Simulation summary

clean W(110) compared with amorphous HfO2 with an OH density of 6.7 nm⁻², initial uptake of tris(cyclopentadienyl)lanthanum with no inhibitor, precursor at 10 Pa
functional: transition-state theory on optB88-vdW//r²SCAN+rVV10 (no better than guessing on published processes)
remark: r2SCAN+rVV10 missed its lab check on sticking probabilities; first steps on ideal surfaces, not a film's selectivity; one patch of a glass that a learned potential made; this approach missed its lab check on selectivity; uptake on W(110) may be too high
log10 of the uptake rate on W(110) over that on HfO2 (150 °C): 0.0
log10 of the uptake rate on W(110) over that on HfO2 (250 °C): 0.0
log10 of the uptake rate on W(110) over that on HfO2 (350 °C): 0.0